formula  symmetry  functional  remark  ΔH$_{mix}$ relative to SrIrO$_{4}$ (C2/c) and SrRhO$_{4}$ (C2/c) [meV atom⁻¹]
RhIrSr$_{2}$O$_{8}$  C2, No. 5  LDA  doubtful: it includes the strain energy of another functional's geometry  -24.44